DFT results

| crystal | symmetry | system | functional | remark | result |
|---|---|---|---|---|---|
| Al(N(CH3)2) adsorbed on Mo(111) | - | - | rev-vdW-DF2 | - | Bader charge on the adsorbate (net) 0.18 e; ΔΦ upon adsorption (1 adsorbate per 1.2 nm²) -0.36 eV; highest harmonic vibrational frequency of the adsorbate 2976 cm⁻¹ |
| antipolar orthorhombic (Pbca) HfO2 doped with 9.38 cat.% Mn, charge-compensated by oxygen vacancies on 4.69% of the O sites | - | zero stress, one Hf29Mn3O61 special quasirandom structure (SQS) | r2SCAN+rVV10 | - | cell volume divided by the number of cation sites 32.87 Å³; total spin magnetic moment per cell, from a ferromagnetic starting configuration 15 Bohr magnetons |
| monoclinic HfO2 | #14 | nitrogen-carbon pair (NO–CO), global-minimum configuration found for each charge state | DFT (r2SCAN) | the supercell may bias an open shell's anisotropy; not checked against measurements | lowest principal value of the force dipole tensor at defect charge q = +2, Fermi level at the top of the valence band (positive when it dilates the crystal) 0.3 eV; intermediate principal value of the elastic dipole tensor (positive = expansive) for charge state +2, Fermi level at the VBM 1.3 eV; largest eigenvalue of the defect force-dipole tensor at charge +2, with the Fermi level at the valence band edge (positive when the defect expands the lattice) 7.1 eV |
| reduced-density amorphous InGaZnO4 (ρ = 5.53 g cm⁻³) | - | H atom (neighbours Zn at 1.63 Å (which has 3 O), Zn at 1.71 Å (3 O); nearest O at 2.60 and 2.69 Å) at interstitial H (charge -1; as H on metal; nearest metals Zn at 1.6 Å, Zn at 1.7 Å, Zn at 2.5 Å, Zn at 2.9 Å and Zn at 3.1 Å) | DFT (r2SCAN) | such values missed their lab check, which had only other elements; a learned potential made the glass; usually not the lowest form at this charge; includes a lasting rearrangement of the glass | ²H C_Q 0.053 MHz; EFG asymmetry parameter η 0.72 |
| monoclinic ZrO2 | P21/c | Ta on Zr's site, charge +1, atom: O with 1 Ta at 1.94 Å and 2 Zr at 2.15 to 2.23 Å, 1.9 Å from the defect | PBEsol ΔSCF on r2SCAN geometries | such values missed their lab check | O 1s XPS chemical shift vs. the equivalent site in the defect-free crystal 0.60 eV; O 1s core-level binding energy shift relative to the average over O sites in the perfect crystal 0.37 eV |
| orthorhombic yttrium silicide YSi | #63 | V_Y–V_Si complex | RPBE | the same calculation in r2SCAN missed its lab check on diffusion in compounds; a lower path may exist | migration barrier along the a axis 1.84 eV; Qa (E_f + Em), stoichiometric crystal at 300 °C 4.99 eV; migration barrier along b 1.84 eV; E_f + Em for diffusion along [010], stoichiometric crystal at 300 °C 4.99 eV; migration energy Em (∥ c) 1.38 eV; c-axis diffusion activation energy Q, E_f + Em, stoichiometric composition at 300 °C 4.53 eV |
| amorphous oxide with a metal composition of In:Ga:Zn = 4:2:3 | - | O atom (bonded to 1 Ga and 2 Zn; 2.65 Å from the defect) at interstitial H (charge -1; as H on metal; nearest metals Zn at 1.7 Å, In at 2.0 Å, Zn at 2.4 Å, Ga at 3.2 Å and In at 3.2 Å) | HSE06 on r2SCAN geometries | such values missed their lab check; a learned potential made the glass; usually not the lowest form at this charge; the sign means little, as η is near 1 | ¹⁷O quadrupolar coupling constant C_Q 5.03 MHz |
| aqueous conversion of [Ta(C10H12N2O8)(OH)(H2O)] (square antiprismatic, singlet, ligand bound by 2 amine N and 4 carboxyl O) to [Ta(C10H12N2O8)(OH)] (pentagonal bipyramidal, singlet, ligand bound by 2 amine N and 4 carboxyl O) | - | balanced by liquid water; ligand, in any protonation state: ethylenediaminetetraacetate | ωB97M-V/SMD//B3LYP-D4 with no outer waters | not checked against measurements | standard Gibbs free energy change at 25 °C -12.4 kJ/mol |